According to DFT-HSE06, TlLa11Nb4O28 (space group P1, No. 1) has a volume of 15 Å³/atom.
At the DFT-HSE06 level, AlRhO3 (space group R3c) shows a volume of 9 Å³/atom.
At the DFT-r2SCAN level, Ba2TiO3(O2) (space group P212121, No. 19) shows a crystallographic density D_x of 5.26 g/cc, a ΔE vs. competing phases of 49 meV atom⁻¹ and an atomisation energy per atom of 5.73 eV/atom.
At the r2SCAN+rVV10 level, Ac3CuSiSe7 (space group P63, No. 173) shows a crystallographic density D_x of 6.74 g/cc, a ΔE vs. competing phases of -54 meV atom⁻¹ and an atomisation energy per atom of 5.01 eV/atom.